crystal & symmetry & case & functional & remark & result & measured \\
\hline
CaO2 & Pa-3 & - & HSE06+BSE & - & binding energy of the lowest direct exciton 2.747 eV; energy of the lowest bright exciton 3.077 eV; refractive index at 589 nm with excitons 1.824 & CaO2 (tetragonal, I4/mmm): refractive index 1.895 (at 589 nm) \\
calcium niobium oxide (Ca$_2$Nb$_2$O$_7$) & C2/m, #12 & - & HSE06+BSE & - & binding energy of the lowest direct exciton 1.592 eV; energy of the lowest bright exciton 4.338 eV; refractive index at 589 nm with excitons 1.974 & Ca2Nb2O7 (P21): refractive index 1.97 (single crystal, least principal value) \\
magnesium zinc chloride (MgZn$_2$Cl$_6$) & C2/m, #12 & -0.75% biaxial strain parallel to (001) & HSE06+BSE & - & binding energy of the lowest direct exciton 1.024 eV; refractive index at 589 nm with excitons 1.965 & - \\
Li2Al2GeO6 & C2/m & - & HSE06+BSE & - & binding energy of the lowest direct exciton 1.072 eV; energy of the lowest bright exciton 6.027 eV; refractive index at 589 nm with excitons 1.787 & - \\
BaH$_4$O$_2$Br$_2$ & C2/m, #12 & in the SrH$_4$O$_2$Br$_2$ lattice & HSE06+BSE & - & binding energy of the lowest direct exciton 1.320 eV; energy of the lowest bright exciton 4.980 eV; refractive index at 589 nm with excitons 1.760 & unstrained BaH4O2Br2 (monoclinic, C2/c): refractive index 1.7266 \\
LiLuS2 & R-3m & -1.5% biaxial strain in the (0001) plane & HSE06+BSE & doubtful & binding energy of the lowest direct exciton 0.466 eV; energy of the lowest bright exciton 3.649 eV; refractive index at 589 nm with excitons 2.648 & - \\
strontium silver fluoride (SrAg$_2$F$_8$) & I422, #97 & - & G0W0+BSE & - & binding energy of the lowest direct exciton 4.397 eV & - \\
hexagonal Gd2O3 & P-3m1 & - & HSE06+BSE & doubtful & binding energy of the lowest direct exciton 0.786 eV; refractive index at 589 nm with excitons 2.094 & Gd2O3 (C, Ia-3): refractive index 1.977 (at 589 nm) \\